DFT results

## Pb4Se3S in Pm-3m
LDA results
energy relative to the composition-weighted average of PbS and PbSe in their Fm-3m forms: 9.366 meV atom⁻¹

## Pb2SeS in P4/mmm
LDA results
energy relative to the composition-weighted average of PbS and PbSe in their Fm-3m forms: 12.93 meV atom⁻¹